{"compound": "α-Al₂O₃", "space_group": "R3̄c, no. 167", "system": "N substituting for O paired with C substituting for O, q = 0, S = 1/2, approximately C1 symmetry", "method": "hybrid DFT (HSE06)", "net spin on all the Al atoms [electrons]": 0.14, "net spin on all the C atoms [electrons]": 0.62, "net spin on all the N atoms [electrons]": 0.08, "net spin on all the O atoms [electrons]": 0.16}
{"compound": "AlN", "system": "H interstitial paired with a N-site vacancy, q = +1, S = 1/2, approximately C1 symmetry", "method": "hybrid DFT (HSE06)", "remark": "this charge is never the stable one", "net spin on all the Al atoms [electrons]": 0.55, "net spin on all the H atoms [electrons]": 0.20, "net spin on all the N atoms [electrons]": 0.25}